Simulation summary

formula	symmetry	method	remark	alloy formation enthalpy from the C2/m parent compounds BaAs3 and BaBi3 [meV/atom]
BaBi2As (barium bismuth arsenide)	C2/m, no. 12	LDA	doubtful: it includes the strain energy of another functional's geometry	57.26